## 4H-silicon carbide, (Cl(C)–Ti(Si)) defect complex, 4H polytype, charge +1, spin 1, on the quasi-cubic site of C and the quasi-cubic site of Si, about Cs symmetry, nucleus: Ti with 4 C at 1.96 to 2.38 Å, 1 Cl at 2.41 Å and 1 Si at 2.63 Å, part of the defect and with the most spin
PBEsol on HSE06 geometries results
remark: not checked against measurements; the ground state is unsure
nuclear quadrupole coupling constant CQ of ⁴⁷Ti: 55.5 MHz

## amorphous gallium zinc oxide with an atomic Ga:Zn ratio of 1:1, H atom (neighbours Zn at 1.66 Å (which has 4 O), Ga at 1.76 Å (4 O); nearest O at 2.41 and 2.41 Å) at interstitial H (charge -1; as H on metal; nearest metals Zn at 1.7 Å, Ga at 1.8 Å, Zn at 2.6 Å, Ga at 2.7 Å and Zn at 2.7 Å)
r²SCAN results
remark: such values missed their lab check, which had only other elements; a learned potential made the glass; usually not the lowest form at this charge; the sign means little, as η is near 1
²H quadrupole coupling constant C_Q: 0.044 MHz
asymmetry parameter η of the electric field gradient tensor: 0.95

## a Ga vacancy near the interface of SiO2 on GaN(1-100), 0.6 Å into the GaN from interface 2, at a site bonded to 3 N + 1 O
TASK results
remark: one site in one model; a metastable level in HSE06; includes a wider rearrangement of the stack; not converged with the cell's size; the same calculation in HSE06 missed its lab check
thermodynamic charge transition level ε(0/-1) referenced to the GaN valence band maximum: 2.88 eV

## gas-phase dissociation YCl2(NMe2)⁺ → YCl2⁺ + NMe2
ωB97M-V//ωB97X-D3(BJ) results
remark: not checked against measurements
0 K dissociation energy: 2.47 eV

## hafnium diboride in P6/mmm, Co interstitial migration
optB86b-vdW on r²SCAN geometries results
remark: not checked against measurements; may not be converged with the cell's size
highest saddle-point energy along the Co diffusion path relative to bulk Co: 8.10 eV

## α-alumina, (La(Al)–O(i)) defect complex, charge +2, spin 1, about C1 symmetry, nucleus: Al with 5 O at 1.78 to 2.02 Å, 2.26 Å from the atom with the most spin
DD-PBE0 on HSE06 geometries results
²⁷Al nuclear quadrupole coupling constant (NQCC): -8.66 MHz
atomic spin population (Voronoi partitioning): -0.007 electrons

## aluminum nitride, N(i) center, net spin 2 μB at charge +1 and 1 μB at charge 0
r²SCAN results
ΔQ (+1/0): 2.08 amu^½ Å
peak atomic displacement for the +1/0 charge-state pair: 0.38 angstrom

## bare Au(111) substrate, ordered monolayer of the alcohol C18H38O (R-OH → RO* + ½ H2, R = octadecyl), 3.92 molecules per nm², 2 per cell
optB88-vdW on rev-vdW-DF2 geometries results
remark: this kind of calculation missed its lab check; such changes were mostly too negative; noisy by about 0.05 eV; without the herringbone reconstruction
ΔΦ: -0.78 eV

## adsorbate-free Cu(111), O atom (bonded to C and Al, and to Cu of the surface) of intact adsorbed AlMe2(OiPr), coverage 0.67 per nm²
r²SCAN ΔSCF on r²SCAN+rVV10 geometries results
remark: not checked against measurements
core-level O 1s binding-energy shift (relative to O bonded to C and Al in gaseous AlMe2(OiPr), after adding the adsorbate-free surface's work function): -1.09 eV
initial-state part of the O 1s shift (relative to O bonded to C and Al in gaseous AlMe2(OiPr), after adding the adsorbate-free surface's work function): 1.45 eV
final-state (screening) part of the O 1s shift (relative to O bonded to C and Al in gaseous AlMe2(OiPr), after adding the adsorbate-free surface's work function): -2.54 eV

## gas-phase protolysis Cu(hfac)(cod) + CH3OH → Cu(CH3O)(cod) + Hhfac, Hhfac: hexafluoroacetylacetone (enol), cod: 1,5-cyclooctadiene, hfac: hexafluoroacetylacetonate
collision-limit rate theory on PW6B95-D3(BJ)//ωB97X-D3(BJ) results
remark: the same calculation in ωB97M-V missed its lab check on rates; no saddle was found, and the real rate may be far lower
base-10 logarithm of an upper limit to the limiting high-pressure rate constant k∞ in cm³ molecule⁻¹ s⁻¹ at 100 °C: -28.7
base-10 logarithm of an upper limit to the limiting high-pressure rate constant k∞ in cm³ molecule⁻¹ s⁻¹ at 200 °C: -24.3
base-10 logarithm of an upper limit to the limiting high-pressure rate constant k∞ in cm³ molecule⁻¹ s⁻¹ at 300 °C: -21.4
base-10 logarithm of an upper limit to the limiting high-pressure rate constant k∞ in cm³ molecule⁻¹ s⁻¹ at 400 °C: -19.3

## amorphous indium gallium oxide with an atomic In:Ga ratio of 1:2, Ga atom (bonded to 4 O; 3.68 Å from the defect) at an O vacancy (charge 0; the missing O was bonded to 1 In and 2 Ga; nearest metals Ga at 1.6 Å, In at 1.7 Å, Ga at 1.9 Å, Ga at 3.0 Å and Ga at 3.4 Å)
HSE06 on r²SCAN geometries results
remark: such values missed their lab check; a learned potential made the glass
⁷¹Ga C_Q: 21.7 MHz

## diamond cubic Si in Fd-3m, Bi on Si's site next to interstitial Si, net spin 1 μB at charge +2 and 0 μB at charge +1, in a metastable form at charge +1
DD-r²SCAN results
remark: one charge is never the lowest (negative U); it has rearranged away from the named sites; the pair isn't bound at some charges; such values missed their lab check
Franck–Condon shift dFC in charge state +2, from the geometry of charge state +1: 0.29 eV
electron–phonon coupling strength (Huang–Rhys factor) in charge state +2, from the geometry of charge state +1: 16
effective phonon energy ħΩ in charge state +2, along the +2/+1 configuration coordinate: 18 meV
Franck–Condon shift dFC in charge state +1, from the geometry of charge state +2: 0.20 eV
electron–phonon coupling strength (Huang–Rhys factor) in charge state +1, from the geometry of charge state +2: 14
effective phonon energy ħΩ in charge state +1, along the +2/+1 configuration coordinate: 14 meV

## single Sn adatom on uncoated GaN(10-10)
HSE06//r²SCAN+rVV10 results
remark: the same calculation in r2SCAN+rVV10 missed its lab check on barriers; assumes that the spin changes freely along the path
activation energy for adatom hopping along the easiest direction: 0.548 eV

## interstitial Ta in amorphous InGaZnO4, charge +5, mean over cells
PBEsol on r²SCAN geometries results
remark: not checked against measurements; a learned potential made the glass; a saddle is unconfirmed; a lower path may be missing
barrier to diffuse 10 Å from its lowest-energy site: 5.62 eV

## reaction cyclo[CH2CH2CH2CH2CH]* → cyclo[CH2CH2CH2CHCH]* + H* on Al-terminated D023-ZrAl3(110)
harmonic transition-state theory on r²SCAN+rVV10//rev-vdW-DF2 results
remark: the same calculation in rev-vdW-DF2 missed its lab check on barriers
200 °C forward rate constant, log10(k/s⁻¹): 3.6
300 °C forward rate constant, log10(k/s⁻¹): 5.2
400 °C forward rate constant, log10(k/s⁻¹): 6.3
log10 of the reverse rate coefficient in s⁻¹ per surface site at 300 °C, for unit coverages of the reacting species: 5.0

## gallium phosphide, (V(P)–H(i)) defect complex, charge +2, atom: Ga with 3 P at 2.29 to 2.30 Å, 2.8 Å from the defect
PBEsol ΔSCF on r²SCAN geometries results
remark: such values missed their lab check, which had only other elements; one k-point can split like atoms by about 0.3 eV
binding-energy shift of the Ga 2p photoemission peak from its position in the defect-free material: 1.06 eV